Calculated properties

Calculations on the band of the O-H stretch of hydrogen-bonded OH bonded to two Al and Hf (the lower in wavenumber of 2 such; one mode per cell) at the reacting site after the step O-H* + Hf(OMe)4 → O-Hf(OMe)3* + MeOH on hydroxylated α-Al₂O₃(0001) slab bearing 15.3 bridging OH per square nanometer of surface (1.4 nm² per periodic cell) with r²SCAN+rVV10 (remark: such values missed their lab check in r2SCAN+rVV10; the product may have lower forms; rough for a hydrogen-bonded group) yield an anharmonicity-corrected wavenumber (Morse model) of 3427 cm^-1.